First-principles data

When the reaction [C2H3O2]* + Mo(MeCp)(CO)2(NO) → [C2H3O2]Mo(MeCp)(CO)(NO)* + CO (Mo(MeCp)(CO)2(NO) = dicarbonyl(methylcyclopentadienyl)(nitrosyl)molybdenum) at a full inhibitor layer of acetic acid (bound by AcOH + OH* → C2H3O2* + H2O; 3.4 per nm²), less one molecule per cell, on non-crystalline SiO2 with 4.1 surface OH groups per square nanometer (1.45 nm² slab cell, gas phase at 10 Pa) is calculated with transition-state theory on HSE06-D3(BJ)//r2SCAN+rVV10 (remark: not checked against measurements; from a constrained structure, not a true saddle; one patch of a glass that a learned potential made; the slab has a lower form; with estimated vibrations), the Arrhenius Ea of the reaction from the adsorbed state at 250 °C is 1.60 eV, the log k (base 10, k in s⁻¹) for the surface reaction from the adsorbed state at 250 °C is -2.9, the base-10 logarithm of the reverse rate coefficient in s⁻¹ at 250 °C is 11.9 and the log10 of the probability of reaction per gas-surface collision at 250 °C is -14.4.

When the reaction O-H* + HfCp(NMe2)3 → O-Hf(C5H5)(NMe2)2* + HNMe2 (HfCp(NMe2)3 = (cyclopentadienyl)tris(dimethylamido)hafnium) on 4H-SiC(0001) surface with one OH group bonded to each topmost Si (0.98 nm² slab cell, gas phase at 10 Pa) is calculated with transition-state theory on r2SCAN+rVV10 (remark: this method missed its lab check on sticking probabilities; a higher saddle may lie on the way; on the hexagonally stacked one of this polytype's two terraces), the Arrhenius Ea of the reaction from the adsorbed state at 250 °C is 0.13 eV, the log10 of the frequency factor for reaction of the adsorbed molecule in s⁻¹ at 250 °C is 11.5, the log k (base 10, k in s⁻¹) for the surface reaction from the adsorbed state at 250 °C is 10.2 and the log10 of the probability of reaction per gas-surface collision at 250 °C is -2.6.

When the reaction O-H* + ZrCl4 → O-ZrCl3* + HCl at a full inhibitor layer of aniline (bound by aniline + OH* → C6H6N* + H2O; 4.2 per nm²), less one molecule per cell, on amorphous HfO2 with 6.7 OH per nm² (1.19 nm² cell, gas at 10 Pa) is calculated with transition-state theory on ωB97M-V//r2SCAN+rVV10 (remark: not checked against measurements; one patch of a glass that a learned potential made; with estimated vibrations), the Arrhenius Ea of the reaction from the adsorbed state at 250 °C is 1.29 eV, the log k (base 10, k in s⁻¹) for the surface reaction from the adsorbed state at 250 °C is 0.6, the base-10 logarithm of the reverse rate coefficient in s⁻¹ at 250 °C is 11.4 and the log10 of the probability of reaction per gas-surface collision at 250 °C is 0.0.

When the reaction Ru(EtCp)2 → C14H17Ru* + H* (by C-H scission; Ru(EtCp)2 = bis(ethylcyclopentadienyl)ruthenium) at a full inhibitor layer of p-toluidine (bound by toluidine → C7H8N* + ½ H2; 1.9 per nm²), less one molecule per cell, on clean (0001) surface of ruthenium (1.57 nm² slab cell, gas phase at 10 Pa) is calculated with transition-state theory on rev-vdW-DF2//r2SCAN+rVV10 (remark: not checked against measurements; a higher saddle may lie on the way; with estimated vibrations), the Arrhenius Ea of the reaction from the adsorbed state at 250 °C is 1.09 eV, the log k (base 10, k in s⁻¹) for the surface reaction from the adsorbed state at 250 °C is 2.6, the base-10 logarithm of the reverse rate coefficient in s⁻¹ at 250 °C is 5.2 and the log10 of the probability of reaction per gas-surface collision at 250 °C is 0.0.

We ran transition-state theory on rev-vdW-DF2//r2SCAN+rVV10 on the reaction W-[C4H11Si]* + MoCl5 → W-MoCl4* + [C4H11Si]Cl at a full inhibitor layer of butylsilane (bound by SiH3(nBu) → SiC4H11* + ½ H2; 4.7 per nm²) on bare W(110) (1.48 nm² cell, gas at 10 Pa) (remark: not checked against measurements; from a constrained structure, not a true saddle; the adsorbed precursor is ionized, so this holds only at about one per cell; the top is only an upper limit; the top may be a constrained point on the way into the layer; with estimated vibrations) and found that its Arrhenius Ea of the reaction from the adsorbed state at 400 °C is 1.12 eV and its log k (base 10, k in s⁻¹) for the surface reaction from the adsorbed state at 400 °C is 3.4.

We ran transition-state theory on rev-vdW-DF2//r2SCAN+rVV10 on the reaction C8H10N* + H2 → PhNMe2 + H* at a full inhibitor layer of N,N-dimethylaniline (bound by PhNMe2 → C8H10N* + ½ H2; 2.2 per nm²) on clean TiN(100) (1.78 nm² slab cell, gas phase at 10 Pa) (remark: r2SCAN+rVV10 missed its lab check on layers' densities and losses) and found that its Arrhenius Ea of the reaction from the adsorbed state at 250 °C is 0.67 eV, its log k (base 10, k in s⁻¹) for the surface reaction from the adsorbed state at 250 °C is 3.5, its base-10 logarithm of the reverse rate coefficient in s⁻¹ at 250 °C is 5.6, its Arrhenius-form activation energy for release of the gaseous product from the surface at 250 °C is 1.23 eV, its log10 of the rate coefficient for desorption of the gaseous product in s⁻¹ at 250 °C is 7.3 and its log10 of the probability of reaction per gas-surface collision at 250 °C is -9.3.

We ran transition-state theory on r2SCAN+rVV10 on the reaction N-H* + Ru(EtCp)2 → N-Ru(EtCp)* + EtCpH (Ru(EtCp)2 = bis(ethylcyclopentadienyl)ruthenium) at a full inhibitor layer of phenol (bound by phenol → C6H5O* + H*; 1.7 per nm²), less one molecule per cell, on amorphous Si3N4 surface with 4.3 NH2 nm⁻² and 4.3 NH nm⁻² (1.16 nm² slab cell, gas phase at 10 Pa) (remark: not checked against measurements; an unconfirmed saddle; its edge-sharing tetrahedra may be unusually reactive; one patch of a glass that a learned potential made; the slab has a lower form; with estimated vibrations) and found that its Arrhenius Ea of the reaction from the adsorbed state at 250 °C is 2.34 eV, its log10 of the frequency factor for reaction of the adsorbed molecule in s⁻¹ at 250 °C is 12.9, its log k (base 10, k in s⁻¹) for the surface reaction from the adsorbed state at 250 °C is -9.6, its base-10 logarithm of the reverse rate coefficient in s⁻¹ at 250 °C is 9.1 and its log10 of the probability of reaction per gas-surface collision at 250 °C is -20.6.

We ran transition-state theory on r2SCAN+rVV10 on the reaction [C6H5O]* + HfCl4 → Cl* + [C6H5O]HfCl3 at a full inhibitor layer of phenol (bound by phenol → C6H5O* + ½ H2; 4.7 per nm²) on clean (111) surface of copper (1.48 nm² slab cell, gas phase at 10 Pa) (remark: not checked against measurements; a lower path may exist; from a constrained structure, not a true saddle; the top may be a constrained point on the way into the layer; with estimated vibrations) and found that its Arrhenius Ea of the reaction from the adsorbed state at 250 °C is 0.94 eV, its log10 of the frequency factor for reaction of the adsorbed molecule in s⁻¹ at 250 °C is 13.1, its log k (base 10, k in s⁻¹) for the surface reaction from the adsorbed state at 250 °C is 4.0, its base-10 logarithm of the reverse rate coefficient in s⁻¹ at 250 °C is -3.2 and its log10 of the probability of reaction per gas-surface collision at 250 °C is -9.8.

We ran transition-state theory on rev-vdW-DF2//r2SCAN+rVV10 on the reaction MoO2Br* + H2 → MoHO2* + HBr on Cu2O(100) with 5.6 bridging OH per nm² (a model of copper's native oxide), carrying the product of O-H* + MoO2Br2 → O-MoO2Br* + HBr (1.43 nm² cell, gas at 10 Pa) (remark: not checked against measurements) and found that its Arrhenius Ea of the reaction from the adsorbed state at 250 °C is 1.39 eV, its log k (base 10, k in s⁻¹) for the surface reaction from the adsorbed state at 250 °C is -3.4, its base-10 logarithm of the reverse rate coefficient in s⁻¹ at 250 °C is 9.8, its Arrhenius-form activation energy for release of the gaseous product from the surface at 250 °C is 0.22 eV, its log10 of the rate coefficient for desorption of the gaseous product in s⁻¹ at 250 °C is 12.4 and its log10 of the probability of reaction per gas-surface collision at 250 °C is -15.6.

We ran transition-state theory on rev-vdW-DF2//r2SCAN+rVV10 on the reaction MoCl5 → MoCl4* + Cl* at a full inhibitor layer of bis(dimethylamino)dimethylsilane (bound by SiMe2(NMe2)2 → SiC4H12N* + C2H6N*; 1.3 per nm²), less one molecule per cell, on bare C54-TiSi2(001) (1.57 nm² cell, gas at 10 Pa) (remark: not checked against measurements; its electronic state is in doubt; the slab has a lower form; with estimated vibrations) and found that its Arrhenius Ea of the reaction from the adsorbed state at 400 °C is 0.16 eV, its log k (base 10, k in s⁻¹) for the surface reaction from the adsorbed state at 400 °C is 12.0, its base-10 logarithm of the reverse rate coefficient in s⁻¹ at 400 °C is 9.2 and its log10(r_fwd / s⁻¹) per site at 400 °C, reverse reaction neglected is 4.1.

We ran transition-state theory on optB88-vdW//r2SCAN+rVV10 on the reaction Ru(tmm)(CO)3 → C7H5O3Ru* + H* (by C-H scission; Ru(tmm)(CO)3 = tricarbonyl(trimethylenemethane)ruthenium) at a full inhibitor layer of pyridine (bound by pyridine → C5H4N* + ½ H2; 4.2 per nm²) on clean (111) surface of platinum (1.67 nm² slab cell, gas phase at 10 Pa) (remark: not checked against measurements; the inhibitors move aside, over an unknown barrier; with estimated vibrations) and found that its Arrhenius Ea of the reaction from the adsorbed state at 250 °C is 1.96 eV, its log k (base 10, k in s⁻¹) for the surface reaction from the adsorbed state at 250 °C is -7.1, its base-10 logarithm of the reverse rate coefficient in s⁻¹ at 250 °C is 6.4 and its log10 of the probability of reaction per gas-surface collision at 250 °C is -19.7.